Relaxed structures from a DFT study of the reaction Ru(EtCp)(dmpd)* + O* → Ru(CH3C(CH2)CHC(CH2)CH2)(EtCp)* + OH* on Ru(10-15) precovered with 5.9 O per nm²

They can include metastable forms and reference structures, such as a clean host or a free molecule. Learned potentials proposed many of the starting structures, and made any amorphous part.

A slab (O10Ru100), relaxed in rev-vdW-DF2 with the first 50 atoms held:
110
Lattice="14.2115 0 0 -6.4626 11.9131 0 0 0 25" pbc="T T F"
Ru 7.378 0.919 6
Ru 6.086 3.301 6
Ru 4.793 5.684 6
Ru 3.501 8.067 6
Ru 2.208 10.449 6
Ru 0.273 0.148 6.134
Ru -1.02 2.53 6.134
Ru -2.312 4.913 6.134
Ru -3.605 7.296 6.134
Ru -4.897 9.678 6.134
Ru 4.793 1.058 6.803
Ru 3.501 3.441 6.803
Ru 2.208 5.824 6.803
Ru 0.916 8.206 6.803
Ru -0.377 10.589 6.803
Ru 11.899 0.287 6.937
Ru 10.607 2.67 6.937
Ru 9.314 5.053 6.937
Ru 8.022 7.435 6.937
Ru 6.729 9.818 6.937
Ru 2.208 1.198 7.607
Ru 0.916 3.581 7.607
Ru -0.377 5.963 7.607
Ru -1.669 8.346 7.607
Ru -2.962 10.729 7.607
Ru 9.314 0.427 7.741
Ru 8.022 2.81 7.741
Ru 6.729 5.192 7.741
Ru 5.437 7.575 7.741
Ru 4.144 9.957 7.741
Ru -0.377 1.338 8.411
Ru -1.669 3.72 8.411
Ru -2.962 6.103 8.411
Ru -4.254 8.485 8.411
Ru -5.547 10.868 8.411
Ru 6.729 0.567 8.544
Ru 5.437 2.949 8.544
Ru 4.144 5.332 8.544
Ru 2.852 7.714 8.544
Ru 1.559 10.097 8.544
Ru 11.25 1.477 9.214
Ru 9.957 3.86 9.214
Ru 8.665 6.242 9.214
Ru 7.372 8.625 9.214
Ru 6.08 11.008 9.214
Ru 4.144 0.706 9.348
Ru 2.852 3.089 9.348
Ru 1.559 5.471 9.348
Ru 0.267 7.854 9.348
Ru -1.026 10.237 9.348
Ru 8.678 1.62 10.034
Ru 7.38 4.016 10.04
Ru 6.067 6.374 9.988
Ru 4.789 8.772 10.023
Ru 3.486 11.146 9.999
Ru 1.551 0.855 10.114
Ru 0.281 3.225 10.147
Ru -1.017 5.614 10.113
Ru -2.308 7.995 10.124
Ru -3.583 10.364 10.12
Ru 6.043 1.755 10.8
Ru 4.793 4.146 10.837
Ru 3.49 6.49 10.78
Ru 2.193 8.906 10.784
Ru 0.918 11.303 10.798
Ru 13.169 0.933 10.935
Ru 11.879 3.347 10.942
Ru 10.573 5.765 10.937
Ru 9.313 8.156 10.913
Ru 7.958 10.482 10.982
Ru 3.498 1.888 11.638
Ru 0.889 6.645 11.649
Ru -0.408 9.039 11.631
Ru 9.34 3.555 11.688
Ru 2.161 4.288 11.663
Ru 8.062 5.857 11.747
Ru 6.734 8.275 11.729
Ru -1.655 11.427 11.658
Ru 10.605 1.16 11.814
Ru 5.456 10.645 11.795
Ru -0.393 4.462 12.303
Ru -1.677 6.769 12.317
Ru -2.989 9.168 12.348
Ru 0.828 2.033 12.436
Ru -4.244 11.444 12.361
Ru 8.104 1.22 12.544
Ru 6.767 3.639 12.508
Ru 5.349 6.006 12.546
Ru 4.033 8.433 12.519
Ru 2.803 10.807 12.69
Ru 12.527 2.294 13.192
Ru 2.914 6.224 13.224
O 7.024 6.864 13.151
Ru 10.091 6.973 13.185
Ru 1.53 8.572 13.233
Ru 8.775 9.339 13.163
O 2.494 1.254 13.251
Ru 5.527 1.391 13.34
Ru 4.13 3.901 13.314
Ru 11.318 4.501 13.279
Ru 0.275 10.88 13.253
Ru 7.372 11.597 13.356
O 4.506 10.062 13.523
O 9.725 0.645 13.579
O 7.208 2.345 13.945
O -0.118 1.41 14.129
O 7.438 9.996 14.348
O 4.514 2.557 14.512
O 10.39 5.8 14.533
O 11.799 3.263 14.657
